Computed values

r2SCAN+SOC run on La2AlSi in Amm2, no. 38 finished: calculated bandgap energy = 0.00 eV
r2SCAN+D3(BJ) run on ScTeI in Pmmn, sheet, 3 layers finished: harmonic mean of the directional hole effective masses = 0.258 mₑ
GGA-PBEsol run on Ca2PdIn in P4/mmm, (110) surface, 5.0 Å film finished: average DOS within approximately ±0.2 eV of the Fermi level = 0.490 states/eV per atom
LDA run on HfZr3NbN5 in I4mm, no. 107, (1 1 0) facet, 9.0 Å film (remark: doubtful: it includes the strain energy of another functional's geometry) finished: surface energy γ = 1.87 J m⁻²
PET-OMat-S (machine-learned potential) run on RuNiCuAl3 in P3m1, no. 156, neutral nickel-on-ruthenium antisite, 36-atom cell, from the pure elements finished: defect formation enthalpy ΔHf = -0.08 eV
LDA run on Ga3Al2N4P in Cm, neutral Al-on-Ga antisite (site 1 of 3), 30-atom cell, from the pure elements (remark: doubtful: it includes the strain energy of another functional's geometry) finished: defect formation enthalpy ΔHf = -1.46 eV
r²SCAN run on SrSc4Zn5, thin film exposing the (110) face, about 7 Å thick (on the ordered crystal's own axes), with Ca for the outermost Sr finished: WF = 3.77 eV
MS-B86bl run on theta-Al2Cu in I4/mcm, no. 140 finished: average DOS within approximately ±0.4 eV of the Fermi level = 0.334 states/eV per atom
HSEsol run on Co4GaSe8 in F-43m, no. 216, (0 0 1) facet, 15.0 Å film finished: average DOS within approximately ±0.2 eV of the Fermi level = 0.280 states/eV per atom
GGA-PBEsol run on La3AlGa3 in Imm2 finished: formation energy from the elements = -0.59 eV per atom
GGA-PBEsol run on ordered In0.4Ga0.6As0.2Sb0.8 in Cm, no. 8, neutral antimony-on-gallium antisite (site 2 of 3), 30-atom cell (remark: doubtful) finished: net magnetic moment of the simulation cell (spin only) = 0.444 μB, highest spin magnetic moment among all atomic sites = 0.041 μB
GGA-PBEsol run on CaAu2Al in Pnma, no. 62 finished: average DOS within approximately ±0.4 eV of the Fermi level = 0.353 states/eV per atom, arithmetic mean of the Voigt and Reuss shear moduli = 31.72 GPa, VRH-averaged elastic modulus E = 84.20 GPa, νH = 0.327, isotropic aggregate VP = 3.584 km s⁻¹, transverse elastic wave velocity in the polycrystal = 1.816 km s⁻¹
r²SCAN run on RuNiGe4 in Fmmm, no. 69, neutral vacant germanium site, 24-atom cell finished: average nearest-neighbor outward relaxation at the defect site = 0.043 Å, greatest distance moved by any host atom = 0.432 Å
LDA run on silicon ditelluride (SiTe2), neutral vacant tellurium site (site 2 of 2) in a sheet, 24-atom cell finished: E_vac − E_VBM = 5.26 eV
r²SCAN run on ordered In0.5Ga0.25Al0.25P in Pc, no. 7, neutral vacant phosphorus site (next to 1 Ga and 3 In), 32-atom cell finished: average nearest-neighbor outward relaxation at the defect site = -0.259 Å, greatest distance moved by any host atom = 0.431 Å
GGA-PBEsol run on Ga4NP2Sb in Pmm2, Te substituting for Sb, 1 in 4 finished: average DOS within approximately ±0.4 eV of the Fermi level = 0.149 states/eV per atom
GGA-PBEsol run on platinum dinitride (PtN2) in Pa-3, no. 205, zirconium substituting for platinum, 1 in 8 finished: calculated largest Eg near the Fermi energy = 0.828 eV, calculated energy of the lowest unoccupied state relative to the highest occupied state = 0.828 eV
GGA-PBEsol run on MgPb5Cu4In4 in C2/m, no. 12 (remark: doubtful: the cell and its end members may not have kept one structure) finished: mixing enthalpy with respect to Cmmm Mg3Cu2In2 and Cmmm Pb3Cu2In2 = -11.53 meV atom⁻¹
r2SCAN+rVV10 run on NbAsO5 in P4/n, Sn substituting for Nb, 1 in 4 finished: calculated largest Eg near the Fermi energy = 3.347 eV
r2SCAN+rVV10 run on Mg2CoBr6 in P-31m, no. 162, atomically thin sheet, 1 layer finished: EA = 5.28 eV
r²SCAN run on Cs5AuBr4 in I4/mmm, no. 139 finished: formation energy from the elements = -1.75 eV per atom
vdW-DF3-opt2 run on Tl2ZrF6 in P-3m1, no. 164, (10-10) facet, 5.3 Å film finished: EA = 2.43 eV
rev-vdW-DF2 run on ordered Sn0.125Si0.875 in P2_1/m, no. 11, aluminum substituting for tin, 25% Al finished: average DOS within approximately ±0.4 eV of the Fermi level = 0.087 states/eV per atom
PET-MAD-S 1.6 (machine-learned potential) run on In3GaSb4 in Cm, Se substituting for Sb (site 6 of 8), 1 in 24 finished: substitutional energy = -0.51 eV